Calculations on a 2D form of Al₄TeSeS₂ with r²SCAN yield a lattice constant a of 3.753 angstrom, a unit-cell parameter b of 6.455 angstrom and a vertical distance between the top and bottom atoms of 5.157 angstrom.
Calculations on Mo₂CaSrO₈ [I-4, tetragonal] with SevenNet-l3i5 (machine-learned potential) yield a Hill-averaged shear modulus GH of 28.05 GPa, a Young's modulus (Voigt–Reuss–Hill average) of 73.68 GPa, an elastic modulus C11 of 111.9 GPa, an elastic modulus C12 of 49.82 GPa, an elastic modulus C13 of 44.13 GPa and an elastic modulus C33 of 95.53 GPa.